First-principles data

* Al4CoIrNi2 in I4mm, No. 107, (100) face, 6.0 Å film: r²SCAN density of states within about 0.2 eV of the Fermi level 0.641 states/eV per atom
* AuSn4Sb2 in C2/m, (100) surface, 5.9 Å film: GGA-PBEsol density of states within about 0.2 eV of the Fermi level 0.235 states/eV per atom
* Pt3Sn in P6_3/mmc, No. 194, (0001) face, 4.6 Å film: HSE06 density of states within about 0.2 eV of the Fermi level 0.871 states/eV per atom
* Br2Cl4Tl2W in C2/m, No. 12: MS0 density of states within about 0.2 eV of the Fermi level 1.114 states/eV per atom
* Rh2Zn in I4/mmm, No. 139, (001) face, 5.5 Å film: r2SCAN+rVV10 density of states within about 0.2 eV of the Fermi level 2.281 states/eV per atom
* AgCu5 in Amm2, No. 38, (110) face, 5.5 Å film: r²SCAN (remark: doubtful) density of states within about 0.2 eV of the Fermi level 0.311 states/eV per atom
* LaBr2 in R3m, sheet, 1 layer: r2SCAN+D3(BJ) density of states within about 0.2 eV of the Fermi level 1.472 states/eV per atom
* CSnTaZr in P-3m1, No. 164, (11-20) face, 8.2 Å film: GGA-PBEsol density of states within about 0.2 eV of the Fermi level 0.504 states/eV per atom
* tetragonal FeSi2: LDA density of states within about 0.2 eV of the Fermi level 0.401 states/eV per atom, mean Fermi velocity 2.266 10⁵ m/s
* AlCa3Mg2 in P4/mmm, No. 123: mTASK density of states within about 0.2 eV of the Fermi level 0.511 states/eV per atom
* CoGePt in P3m1, No. 156, (11-20) face, 6.1 Å film: GGA-PBEsol density of states within about 0.2 eV of the Fermi level 0.973 states/eV per atom, spin polarisation near the Fermi level -47.48 %, largest spin moment on one atom 1.708 μB
* Co2MnTa in Fm-3m, No. 225, (110) face, 8.3 Å film: HSE06 density of states within about 0.2 eV of the Fermi level 0.242 states/eV per atom, spin polarisation near the Fermi level 53.72 %, largest spin moment on one atom 4.125 μB
* Co3Ga2Ge2 in Immm, No. 71, (100) face, 3.9 Å film: GGA-PBEsol density of states within about 0.2 eV of the Fermi level 0.788 states/eV per atom
* AgScY2 in P4/mmm, No. 123: HSE06 density of states within about 0.2 eV of the Fermi level 1.141 states/eV per atom, mean Fermi velocity 2.727 10⁵ m/s
* AgCu8Pt3 in C2/m, No. 12, (001) face, 6.4 Å film: vdW-DF2 (remark: doubtful) density of states within about 0.2 eV of the Fermi level 0.363 states/eV per atom
* MgScGa in Pnma, (001) surface, 12.5 Å film: GGA-PBEsol density of states within about 0.2 eV of the Fermi level 0.824 states/eV per atom
* AlPb2Ti5 in I4/mcm, No. 140, (101) face, 6.9 Å film: r²SCAN density of states within about 0.2 eV of the Fermi level 1.109 states/eV per atom
* Ge2Nb3 in P4/mbm, No. 127, (100) face, 10.2 Å film: GGA-PBEsol density of states within about 0.2 eV of the Fermi level 0.666 states/eV per atom
* rock-salt GaP, (001) face, 10.2 Å film: GGA-PBEsol density of states within about 0.2 eV of the Fermi level 0.500 states/eV per atom
* WZnAl2 in I-4m2, (100) surface, 3.7 Å film: HSEsol density of states within about 0.2 eV of the Fermi level 0.368 states/eV per atom
* V2FePt3 in Cmmm, (010) surface, 5.7 Å film: r2SCAN+rVV10 (remark: not the ground state) density of states within about 0.2 eV of the Fermi level 0.897 states/eV per atom, spin polarisation near the Fermi level 9.29 %, largest spin moment on one atom 2.973 μB
* La2Sr in P-3m1, No. 164, (10-11) face, 18.6 Å film: r2SCAN+D4 density of states within about 0.2 eV of the Fermi level 1.491 states/eV per atom
* MnP-type TeZr, (110) face, 8.3 Å film: r²SCAN density of states within about 0.2 eV of the Fermi level 0.682 states/eV per atom
* MgPd6Ga8 in R-3, (10-11) surface, 11.8 Å film: r2SCAN+SOC density of states within about 0.2 eV of the Fermi level 0.285 states/eV per atom